First-principles data

DFT (r2SCAN) predicts that Pb on the In site in a sheet of InGaTe2 (sublattice concentration 1/9) (remark: doubtful) has an electron affinity of 4.37 eV.
HSE12s predicts that Pt5S3Se5Te2 in P3m1 has a DOS near EF (about ±0.4 eV) of 0.142 states/eV per atom.
HSE12s predicts that a (110)-oriented slab of Sn3AsTe2 (~12 Å thick, indexed on the ordered crystal's axes) has a computed Eg of 0.00 eV.
DFT (PBEsol) gives MgHgZn2S4 in Cm a bulk modulus K of 66 GPa.